SCAN+rVV10 gives FrRbCuAgTe2 (C2/m) (remark: doubtful: it includes the strain energy of another functional's geometry) an E_mix (ref. FrRbAg₂Te₂ and FrRbCu₂Te₂, both P3̄m1) of 5.655 meV per atom.